Computed values

Crystal	Space group	Case	Functional	Remark	Result
O3-NaRhO2	-	neutral Na vacancy defect, supercell of 28 atoms	PBEsol	-	mean radial shift ⟨Δr⟩ of the defect's first neighbours (negative if inward) 0.042 Å; largest displacement magnitude among host-lattice atoms 0.086 Å
Pd5InAs	P4/mmm	neutral antisite In on the As sublattice, supercell of 28 atoms	PBE	-	mean radial shift ⟨Δr⟩ of the defect's first neighbours (negative if inward) 0.106 Å; largest displacement magnitude among host-lattice atoms 0.108 Å
HfZrFe4	P-6m2	neutral Fe vacancy defect (site 3 of 3), supercell of 36 atoms	PBEsol	-	mean radial shift ⟨Δr⟩ of the defect's first neighbours (negative if inward) -0.022 Å; largest displacement magnitude among host-lattice atoms 0.049 Å
KCd4P3	R-3m	neutral antisite P on the Cd sublattice (3-fold site), 32-atom supercell at -3% (0001) epitaxial strain	PBEsol	-	mean radial shift ⟨Δr⟩ of the defect's first neighbours (negative if inward) -0.149 Å; largest displacement magnitude among host-lattice atoms 0.182 Å
TaMoN2	P6_3/mmc	neutral Ta vacancy defect, supercell of 32 atoms	r2SCAN	-	mean radial shift ⟨Δr⟩ of the defect's first neighbours (negative if inward) 0.053 Å; largest displacement magnitude among host-lattice atoms 0.203 Å
Zr3Si3N8	R3	neutral Si vacancy defect, supercell of 28 atoms	r2SCAN	-	mean radial shift ⟨Δr⟩ of the defect's first neighbours (negative if inward) 0.471 Å; largest displacement magnitude among host-lattice atoms 0.934 Å
NbWAl6	P4/mmm	neutral Nb vacancy defect, supercell of 32 atoms	PBEsol	-	mean radial shift ⟨Δr⟩ of the defect's first neighbours (negative if inward) -0.048 Å; largest displacement magnitude among host-lattice atoms 0.139 Å
Si6Ge3CSn2	P1	neutral antisite C on the Si sublattice (site 5 of 6), supercell of 36 atoms	PBEsol	doubtful: the result may have an error that comes from the set-up or the analysis	mean radial shift ⟨Δr⟩ of the defect's first neighbours (negative if inward) -0.388 Å
thiospinel LiTi2S4	-	neutral Ti vacancy defect, supercell of 28 atoms	PBEsol	-	mean radial shift ⟨Δr⟩ of the defect's first neighbours (negative if inward) 0.062 Å; largest displacement magnitude among host-lattice atoms 0.205 Å
YSe	I4/mmm	neutral Y vacancy defect, 32-atom supercell at -2% (001) epitaxial strain	PBEsol	-	mean radial shift ⟨Δr⟩ of the defect's first neighbours (negative if inward) -0.086 Å; largest displacement magnitude among host-lattice atoms 0.101 Å
InGaAlP3	Cm	neutral antisite In on the P sublattice (next to 2 Al, 1 Ga and 1 In), 36-atom supercell, +1.6% in-plane biaxial strain, (100)-oriented in the ordered crystal's frame	PBEsol	-	mean radial shift ⟨Δr⟩ of the defect's first neighbours (negative if inward) 0.196 Å; largest displacement magnitude among host-lattice atoms 0.253 Å
Heusler Co2MnGa	Fm-3m	neutral Co vacancy defect, supercell of 32 atoms	PBEsol	-	mean radial shift ⟨Δr⟩ of the defect's first neighbours (negative if inward) -0.089 Å; largest displacement magnitude among host-lattice atoms 0.109 Å
Al2NP	R3m	neutral antisite P on the Al sublattice (3-fold site), supercell of 28 atoms	LDA	-	mean radial shift ⟨Δr⟩ of the defect's first neighbours (negative if inward) 0.444 Å; largest displacement magnitude among host-lattice atoms 0.563 Å
Sb2Se2Te	R-3m	neutral Sb vacancy defect, supercell of 35 atoms	PBE+D3(BJ)	-	mean radial shift ⟨Δr⟩ of the defect's first neighbours (negative if inward) -0.015 Å; largest displacement magnitude among host-lattice atoms 0.173 Å
Cd2TeSe	C222	neutral Te vacancy, under -3.6% of biaxial strain in the (110) plane ({100} on the underlying cubic axes), 32-atom cell	PBEsol	-	mean radial shift ⟨Δr⟩ of the defect's first neighbours (negative if inward) -0.633 Å; largest displacement magnitude among host-lattice atoms 0.634 Å
ilmenite-type LiNbO3	R-3	neutral Nb vacancy, 40-atom cell	PBEsol	-	mean radial shift ⟨Δr⟩ of the defect's first neighbours (negative if inward) 0.334 Å; largest displacement magnitude among host-lattice atoms 0.543 Å